We ran r2SCAN meta-GGA on a (111) slab of Mg$_{3}$Ni$_{20}$B$_{6}$ in No. 225 (remark: on the MgNi6 side of (111), with the saddle 0.31 eV below the gas) and found that its energy barrier for dissociating gaseous CO on the surface (r²SCAN) is 0.00 eV.